When NbRuSi (niobium ruthenium silicide) (P-6m2, hexagonal) is calculated with WC, the average DOS within approximately ±0.2 eV of the Fermi level is 0.521 states/eV per atom and the Fermi-surface average of v$_{F}$ is 5.403 10⁵ m/s.

When Ba$_{2}$MgSbO$_{6}$ (Fm-3m, cubic) is calculated with DFT-PBEsol, the average DOS within approximately ±0.2 eV of the Fermi level is 0.761 states/eV per atom, the shear modulus (VRH average) is 63.37 GPa, the Hill-averaged Young's modulus is 161.6 GPa, the elastic tensor component C$_{11}$ is 199.9 GPa, the elastic tensor component C$_{12}$ is 79.70 GPa and the elastic tensor component C$_{44}$ is 65.64 GPa.

When CaNi$_{3}$ZnAl intermetallic (P2/m, monoclinic) (uniaxially strained by -1.5% along [100], zero transverse strain) is calculated with DFT-HSE06, the average DOS within approximately ±0.2 eV of the Fermi level is 0.380 states/eV per atom.

We ran DFT-PBEsol on ordered Nb$_{3}$Al$_{0.5}$Ga$_{0.5}$ (Pm-3, cubic) and found that its average DOS within approximately ±0.2 eV of the Fermi level is 1.393 states/eV per atom.